{"compound": "gas-phase dissociation GaMe3(SMe2) → GaMe3 + Me2S", "method": "PBE0-D3(BJ)//ωB97X-D3(BJ)", "remark": "not checked against measurements", "dissociation energy at 0 K [eV]": 0.58}
{"compound": "gas-phase dissociation InCl(OiPr) → InCl + OiPr", "method": "B2GP-PLYP-D3(BJ)//ωB97X-D3(BJ)", "remark": "not checked against measurements", "dissociation energy at 0 K [eV]": 1.15}
{"compound": "gas-phase dissociation Co(tmeda) → Co + tmeda", "system": "tmeda: tetramethylethylenediamine", "method": "B2GP-PLYP-D3(BJ)//ωB97X-D3(BJ)", "remark": "not checked against measurements; a ground state's spin is unsure; an electronic state is unsure", "dissociation energy at 0 K [eV]": 0.65}
{"compound": "gas-phase dissociation Zr(MeCp)Me(OMe) → Zr(MeCp)(OMe) + CH3", "method": "ωB97M-V//ωB97X-D3(BJ)", "remark": "not checked against measurements", "dissociation energy at 0 K [eV]": 3.09}
{"compound": "gas-phase dissociation AlMeBr2 → AlBr2 + CH3", "method": "CCSD(T)//ωB97X-D3(BJ)", "remark": "not checked against measurements", "dissociation energy at 0 K [eV]": 3.51}
{"compound": "gas-phase dissociation GaH3(py) → GaH2(py) + H", "system": "py: pyridine", "method": "B2GP-PLYP-D3(BJ)//ωB97X-D3(BJ)", "remark": "not checked against measurements", "dissociation energy at 0 K [eV]": 3.46}
{"compound": "gas-phase dissociation SiH3(CH2tBu) → SiH3 + CH2tBu", "method": "PBE0-D3(BJ)//ωB97X-D3(BJ)", "remark": "not checked against measurements", "dissociation energy at 0 K [eV]": 3.47}
{"compound": "cleavage of the SiCl(OH₂)–Cl bond in gas-phase SiCl₂(OH₂)", "method": "ωB97M-V//ωB97X-D3(BJ)", "remark": "not checked against measurements", "dissociation energy at 0 K [eV]": 4.57}
{"compound": "cleavage of the IrF₂(OH)–F bond in gas-phase IrF₃(OH)", "method": "r2SCAN-D4//ωB97X-D3(BJ)", "remark": "not checked against measurements", "dissociation energy at 0 K [eV]": 4.14}
{"compound": "the gas-phase dissociation SiCl3(NHMe) → SiCl2(NHMe) + Cl", "method": "B2GP-PLYP-D3(BJ)//ωB97X-D3(BJ)", "remark": "not checked against measurements", "dissociation energy at 0 K [eV]": 4.69}
{"compound": "the gas-phase dissociation ZnH(SH) → Zn(SH) + H", "method": "r2SCAN-D4//ωB97X-D3(BJ)", "remark": "not checked against measurements", "dissociation energy at 0 K [eV]": 3.27}
{"compound": "the gas-phase dissociation ZnMe(OSiMe3) → ZnMe + OSiMe3", "method": "r2SCAN-D4//ωB97X-D3(BJ)", "remark": "not checked against measurements", "dissociation energy at 0 K [eV]": 4.43}
{"compound": "reaction Ru(C₂H₄)(CO)₃(g) → Ru(CO)₃(g) + C₂H₄(g)", "method": "B2GP-PLYP-D3(BJ)//ωB97X-D3(BJ)", "remark": "not checked against measurements", "dissociation energy at 0 K [eV]": 1.60}
{"compound": "gas-phase dissociation SiH(OEt) → Si(OEt) + H", "method": "r2SCAN-D4//ωB97X-D3(BJ)", "remark": "not checked against measurements", "dissociation energy at 0 K [eV]": 3.03}
{"compound": "gas-phase dissociation InMe3(thf) → InMe2(thf) + CH3", "system": "thf: tetrahydrofuran", "method": "B2GP-PLYP-D3(BJ)//ωB97X-D3(BJ)", "remark": "not checked against measurements", "dissociation energy at 0 K [eV]": 2.78}
{"compound": "reaction ReO(OH)(g) → ReO(g) + OH(g)", "method": "r2SCAN-D4//ωB97X-D3(BJ)", "remark": "not checked against measurements; a ground state's spin is unsure; lacks the spin-orbit correction", "dissociation energy at 0 K [eV]": 5.18}